NbN in Fm-3m, under uniaxial tension along [210], all other stress components relaxed; r2SCAN (remark: in r2SCAN the structure is unstable, or nearly so, even before it's strained); Young's modulus (at small strain) 292 GPa
GaN in F-43m, under uniaxial tension along [110], all other stress components relaxed; r2SCAN; Young's modulus (at small strain) 293 GPa